Simulation summary

Mg2Cd2ZnTe5 (space group R3m); DFT (r2SCAN); calculated min. direct gap 1.566 eV
BaSrBiAsO6 (space group R3); hybrid DFT (HSE06); frequency of the lowest Γ-point optical mode (negative values denote imaginary frequencies) 46.78 1/cm